Calculated properties

1. dried amorphous SiO2, with strained, exposed Si and 1.4 free OH per nm², C atom (bonded to 3 H and N; one of 8 alike) of intact adsorbed Sn(NMe2)4, coverage 0.69 per nm²: PBEsol ΔSCF on r²SCAN+rVV10 geometries (remark: not checked against measurements; one small patch, and a learned potential made the glass; the surface is metastable, as it has a lower form) core-level C 1s binding-energy shift (relative to C bonded to 3 H and N in gaseous Sn(NMe2)4) 0.68 eV